DFT-r2SCAN gives Ru_i× in KRuTeO6 (P312, no. 149) (calculated in a cell of 27 atoms) (remark: not the ground state) a largest atomic shift in the host crystal of 0.212 Å.

DFT-r2SCAN predicts that Cd_i× in RbKCd2As2 (P4mm, no. 99) (calculated in a cell of 24 atoms) has a largest atomic shift in the host crystal of 0.480 Å.

DFT-r2SCAN predicts that a neutral O interstitial in ScPd6Sn2 (P-62m) (27-atom cell) has a largest atomic shift in the host crystal of 0.328 Å.

DFT-r2SCAN gives V_Al× (next to 2 N) in Ga3Al3NAs5 (Pm, no. 6) (calculated in a cell of 24 atoms) a largest atomic shift in the host crystal of 0.460 Å.

DFT-r2SCAN gives As_i× in Na2AgAsS4 (I-4, no. 82) (calculated in a cell of 32 atoms) a largest atomic shift in the host crystal of 1.294 Å.

DFT-r2SCAN predicts that Rh_i× in CdRhF6 (R-3, no. 148) (calculated in a cell of 32 atoms) has a largest atomic shift in the host crystal of 1.464 Å.

DFT-r2SCAN gives H_i× in MgHfRhGa (F-43m, no. 216) (calculated in a cell of 32 atoms) a largest atomic shift in the host crystal of 0.261 Å.

DFT-r2SCAN gives V_Zn× in La2CdZnAs2O2 (P-4m2, no. 115) (calculated in a cell of 32 atoms) a largest atomic shift in the host crystal of 0.241 Å.

DFT-r2SCAN gives a neutral F interstitial in YScGa2N4 (P2/m) (32-atom cell) a largest atomic shift in the host crystal of 1.784 Å.

DFT-r2SCAN gives C_i× in Si11C (P-4m2, no. 115) (calculated in a cell of 48 atoms) a largest atomic shift in the host crystal of 0.671 Å.

DFT-PBEsol predicts that H_i× in PbTi2SnO6 (Amm2, no. 38) (calculated in a cell of 30 atoms) has a largest atomic shift in the host crystal of 0.407 Å.

DFT-r2SCAN gives Mg_i× in MgCd7S4Se4 (P1, no. 1) (calculated in a cell of 32 atoms) a largest atomic shift in the host crystal of 2.771 Å.

DFT-r2SCAN predicts that H_i× in Ca4ZnSn2 (R-3m, no. 166) (calculated in a cell of 28 atoms) has a largest atomic shift in the host crystal of 0.350 Å.

DFT-r2SCAN gives a neutral Ti vacancy (14-fold site) in Ti7Al6 (R-3m) (52-atom cell) a largest atomic shift in the host crystal of 0.588 Å.

DFT-r2SCAN gives H_i× in Rb2Na2ThO4 (C2/m, no. 12) (calculated in a cell of 27 atoms) a largest atomic shift in the host crystal of 0.445 Å.

r2SCAN+D3(BJ) gives S_i× in PtTiNb2S8 (P3m1, no. 156) (calculated in a cell of 36 atoms) a largest atomic shift in the host crystal of 0.530 Å.

DFT-PBEsol gives a neutral H interstitial in Pu2O3 (P-3m1) (30-atom cell) a largest atomic shift in the host crystal of 0.122 Å.

DFT-r2SCAN predicts that Li_i× in Y3AlO6 (R-3, no. 148) (calculated in a cell of 40 atoms) has a largest atomic shift in the host crystal of 0.172 Å.

DFT-HSE06 gives Cd_i× in Mg2CdZn5O8 (R3m, no. 160) (calculated in a cell of 48 atoms) a largest atomic shift in the host crystal of 2.105 Å.

DFT-r2SCAN gives C_i× in Ba5InAl5 (P-6m2, no. 187) (calculated in a cell of 33 atoms) a largest atomic shift in the host crystal of 0.356 Å.

DFT-r2SCAN gives a neutral S interstitial in Ba2S (P4/nmm) (24-atom cell) a largest atomic shift in the host crystal of 0.089 Å.

DFT-r2SCAN predicts that Si_i× in BaPd6Si4 (P-6m2, no. 187) (calculated in a cell of 33 atoms) has a largest atomic shift in the host crystal of 1.284 Å.

DFT-r2SCAN predicts that a neutral H interstitial in LaTa4O12 (Im-3m) (34-atom cell) has a largest atomic shift in the host crystal of 0.123 Å.

DFT-r2SCAN gives Li_i× in TiPtSi (Pnma, no. 62) (calculated in a cell of 24 atoms) a largest atomic shift in the host crystal of 0.287 Å.